First-principles data

[r²SCAN] zinc-blende GaAs in F-43m, C(As)-Se(As), defect charge 0, Cs point symmetry: mean distance from C to 4 Ga neighbours (for the defect's C, 64-site cell, one k-point) = 2.052 Å, net spin moment = 0 μB